{"compound": "Zn(Me-amd) adsorbed on Ru(0001)", "system": "Me-amd: N,N'-dimethylacetamidinate", "method": "r2SCAN+rVV10//rev-vdW-DF2", "remark": "the same calculation in rev-vdW-DF2 missed its lab check; some starts fell apart, so it may be short-lived", "formation energy (against Zn(s), CH4(g), NH3(g) and H2(g)) [eV]": 2.84}
{"compound": "the reaction CH2CH(O)CHCH* → CH2CHO* + C2H2* on Mo(110)", "method": "rev-vdW-DF2", "remark": "the barrier may be too low, as DFT didn't follow the whole path", "C-C distance in the transition state (breaking bond) [Å]": 2.04, "magnitude of the transition state's imaginary frequency (rigid slab) [cm-1]": 179, "net Bader charge on the adsorbate in the transition state [e]": -1.95, "zero-point correction to the forward barrier [eV]": -0.03}
{"compound": "Sb replacing Si at the coincidence heterointerface of the tetragonal polymorph of MoSi2, (110) face, and the Ti-terminated (111) face of TiN", "system": "substituting on the most compressed Si site, one solute atom per 0.71 nm², matched at 4:9 surface cells, rotated by 0.1°, TiN strained by 0.9% and 0.6%", "method": "DFT-r2SCAN", "remark": "not checked against measurements; an idealized interface, with no sites tried inside the TiN", "segregation energy from a substitutional site in bulk MoSi2 (negative if bound) [eV]": 0.17}
{"compound": "wurtzite-type GaN with lutetium substituted on 8.33% of the cation sites", "system": "(0001) film, 0% epitaxial strain, one Ga44Lu4N48 SQS supercell", "method": "r2SCAN+rVV10", "remark": "not checked against measurements", "longitudinal sound speed along c at open circuit [km/s]": 7.33}
{"compound": "Cu", "space_group": "Fm-3m", "system": "substitutional-interstitial Ti-H pair (Ti on the Cu site), supercell of 108 sites, pair distance 1.96 Å, 4 shared host neighbours, H with 5 neighbouring Cu", "method": "DFT-r2SCAN", "remark": "not checked against measurements", "binding energy (positive if they attract) [eV]": 0.111}
{"compound": "Si(100)-(2×1), with one OH and one H on each dimer, and every OH on the same side of the row", "system": "etch step (*Si)2(*SiH)Si(OH) + HF(g) + HF(g) → (*Si)2(*SiH)SiF + HF(g) + H2O(g) (HF replacing OH, with a second HF as the proton's relay), 1.18 nm² cell", "method": "RPBE//r2SCAN+rVV10", "remark": "r2SCAN+rVV10 missed its lab check on barriers; a barrierless path may exist; a higher saddle may lie on the way; the saddle covers only a later part of the step", "activation barrier (from the adsorbed state) [eV]": 0.68, "transition-state energy (relative to the separated reactants) [eV]": 0.02, "overall barrier (largest rise from any state to a later one, desorption included) [eV]": 0.68}
{"compound": "2H-MoTe2", "space_group": "P63/mmc", "system": "Sb on Mo's site", "method": "r2SCAN+rVV10", "distance from the Sb atom to its nearest neighbour, Te (charge +1) [Å]": 2.80, "displacement of the Sb atom from the lattice site (charge +1) [Å]": 0.80, "distance from the Sb atom to its nearest neighbour, Te (charge 0) [Å]": 2.79, "displacement of the Sb atom from the lattice site (charge 0) [Å]": 0.77, "distance from the Sb atom to its nearest neighbour, Te (charge -2) [Å]": 2.86, "displacement of the Sb atom from the lattice site (charge -2) [Å]": 0.42}
{"compound": "AlI2 adsorbate on Al3Ti(110), Al-terminated", "method": "optB88-vdW//rev-vdW-DF2", "remark": "the same calculation in rev-vdW-DF2 missed its lab check", "formation energy (against Al(s), HI(g) and H2(g)) [eV]": -3.73}
{"compound": "β-phase Si3N4 (0001) surface with areal densities of 6.0 NH2/nm² and 6.0 NH/nm²", "system": "band of the symmetric Si-C stretch of CH3 bonded to Si (mixed with the Si-N stretch of N bonded to two C and Si; one mode per cell) at the reacting site after the step N-H* + SiMe2(NMe2)2 → N-SiMe2(NMe2)* + HNMe2, A_cell = 1.5 nm²", "method": "r2SCAN+rVV10", "remark": "the product may have lower forms", "mean length of the stretching bonds [Å]": 1.870, "Cartesian force constant between the bond's two atoms (along the bond) [eV/Å²]": 14.4, "share of the named motion in the band [%]": 24}
{"compound": "Si-N cleavage reaction in the SiN_x wet etch by aqueous HF (model cluster Si(NH2)2(OH)-N(SiH3)2)", "system": "microsolvated by 3 extra waters, 1 mol/L etchant, associative route", "method": "r2SCAN-D4/SMD//B3LYP-D4", "remark": "this method missed its lab check; probably overstates the barrier, as another protonated group would leave first; another path, with a much lower barrier, may be taken instead; ωB97M-V's Si-N barriers are far below those from measured etch rates", "Gibbs energy barrier at 25 °C (largest rise from the reactants or any minimum reached first) [kJ/mol]": 65.8, "log10 of the Eyring rate per bond in s⁻¹ (25 °C, 1 mol/L of etchant)": 1.3}
{"compound": "dried a-SiO2 with strained, exposed Si atoms and 1.4 free OH groups per nm²", "system": "Al atom (bonded to 2 C and Cl, and to O of the surface) of intact adsorbed AlMe2Cl, adsorbed at a surface density of 0.69 × 10¹⁴ per cm²", "method": "r2SCAN ΔSCF on r2SCAN+rVV10 geometries", "remark": "not checked against measurements; one small patch, and a learned potential made the glass; the surface is metastable, as it has a lower form; at best metastable, as a reacted form is lower", "core-level Al 2p3/2 binding-energy shift (relative to Al bonded to 2 C and Cl in gaseous AlMe2Cl) [eV]": -0.68, "initial-state part of the Al 2p3/2 shift (relative to Al bonded to 2 C and Cl in gaseous AlMe2Cl) [eV]": 0.17, "final-state (screening) part of the Al 2p3/2 shift (relative to Al bonded to 2 C and Cl in gaseous AlMe2Cl) [eV]": -0.85}
{"compound": "gaseous Mo(CO)4(NH3)", "system": "name: amminetetracarbonylmolybdenum", "method": "ωB97M-V//ωB97X-D3(BJ)", "remark": "not checked against measurements", "vertical ionization energy [eV]": 7.38, "vertical electron affinity [eV]": 0.79, "adiabatic electron affinity [eV]": 0.95, "anion vertical detachment energy [eV]": 1.26}
{"compound": "gas-phase reaction Sn(OtBu)2 → Sn(OtBu) + OtBu", "method": "a collision-limit estimate on ωB97M-V//PBE0-D3(BJ)", "remark": "not checked against measurements", "log10 of an upper bound on the high-pressure rate constant in s⁻¹ (200 °C)": -18.2, "log10 of an upper bound on the high-pressure rate constant in s⁻¹ (300 °C)": -11.5, "log10 of an upper bound on the high-pressure rate constant in s⁻¹ (400 °C)": -6.8}
{"compound": "O vacancy with added 2 H near the interface of orthorhombic Hf0.5Zr0.5O2(100) on amorphous SiO2", "system": "offset 0.7 Å from interface no. 1 toward the interior of the orthorhombic Hf0.5Zr0.5O2", "method": "TASK", "remark": "one site in one model; the same calculation in HSE06 missed its lab check", "transition level above valence band of orthorhombic Hf0.5Zr0.5O2 (+2/0) [eV]": 3.77}
{"compound": "the aqueous cleavage of the Si-O bond of Si(CH(CH3)2)(OH)2-OSiH3 (a cluster model of a low-k film or a silane's monolayer) by OH⁻", "system": "3 further explicit waters, etchant at 1 mol/L, associative path", "method": "LC-ωPBE-D3(BJ)/SMD//B3LYP-D4", "remark": "this method missed its lab check; the change with temperature is unreliable", "log10 of the Eyring rate per bond in s⁻¹ (80 °C, 1 mol/L of etchant)": 2.9}
{"compound": "alpha-Al2O3", "system": "C–C complex (C_{Al}–C_{Al}), charge +2, Ci symmetry, local vibrational mode: the 2nd highest of 6, shared by the defect's C and C", "method": "DFT-r2SCAN", "remark": "its lab check passed, but had no case like this", "harmonic wavenumber [cm-1]": 1490, "harmonic wavenumber (¹³C in place of ¹²C at both of the defect's C) [cm-1]": 1448}
{"compound": "reaction RuO3F2⁺(g, rearranged) → RuO2F2(g) + O⁺(g)", "method": "ωB97M-V//ωB97X-D3(BJ)", "remark": "not checked against measurements; the double hybrid and the other functionals disagree; unsure, as CCSD(T) disagrees", "dissociation energy at 0 K [eV]": 5.27}
{"compound": "aq. reaction producing SiH(OH)(SiH3)2 + SiH4 from H2O + SiH(SiH3)3", "system": "1 mol dm⁻³ in pure water, undissociated forms, no explicit solvent", "method": "r2SCAN-D4/SMD//B3LYP-D4", "remark": "checked against only a few measurements", "Gibbs energy of reaction at 25 °C [kJ/mol]": -52.9}
{"compound": "isolated neutral Sr–Ta atom pair", "system": "lowest electronic state found, unrestricted calculation", "method": "scalar-relativistic r2SCAN", "expectation value of S² (1.4 Å apart)": 3.76, "expectation value of S² (1.5 Å apart)": 3.77, "expectation value of S² (1.6 Å apart)": 3.78, "expectation value of S² (1.8 Å apart)": 8.78, "expectation value of S² (2 Å apart)": 8.82, "expectation value of S² (2.2 Å apart)": 8.91}
{"compound": "ligand substitution reaction [Ga(H2O)6]³⁺ + C7H6N2 → [Ga(C7H6N2)(H2O)5]³⁺ + H2O in water", "system": "ligand, in any protonation state: benzimidazole", "method": "r2SCAN-D4/SMD//B3LYP-D4 with no outer waters", "remark": "the same calculation in ωB97M-V/SMD missed its lab check; the method's mean absolute error on like measurements is 8.8 log units", "log10 of the binding constant at 25 °C": 4.8}
{"compound": "gas-phase ion-pair formation e⁻ + Rh(CNMe) → Rh⁺ + CNMe⁻ (as loosely held pieces) + e⁻", "system": "CNMe: methyl isocyanide", "method": "B2GP-PLYP-D3(BJ)//ωB97X-D3(BJ)", "remark": "not checked against measurements; an atom's spin-orbit lowering may be too small", "thermochemical threshold energy at 0 K [eV]": 9.89}
{"compound": "gas-phase reaction InCl3(OMe2) → InCl3 + Me2O", "method": "ωB97M(2)//PBE0-D3(BJ)", "remark": "this method missed its lab check", "bond dissociation enthalpy at 298 K [kJ/mol]": 102.1}
{"compound": "vapor-phase ligand metathesis of NbBr5 with Al(CH3)2Cl giving NbBr4Cl and Al(CH3)2Br", "method": "PW6B95-D3(BJ)//ωB97X-D3(BJ)", "remark": "not checked against measurements", "reaction enthalpy at 298 K [kJ/mol]": 2.9}
{"compound": "O atom elimination from Co(O)H2 upon gas-phase electron capture to leave the CoH2⁻ anion", "method": "PBE0-D3(BJ)//ωB97X-D3(BJ)", "remark": "not checked against measurements; the double hybrid and the other functionals disagree; a species has a lower, rearranged form; the neutral has a lower form", "thermochemical threshold energy at 0 K [eV]": 1.39}